Computed values

CuSr2F6 [Cmce], start: HSE06
functional: spin-polarised G0W0@HSE06 (with r²SCAN+U's spin-orbit coupling added)
QP band gap E_g (G0W0/HSE06, with SOC): 8.36 eV
conduction band edge spin splitting (HSE06+G0W0 with SOC): 0.81 eV
HSE06+G0W0+SOC energy of the lowest empty d level relative to the conduction band minimum: 0.00 eV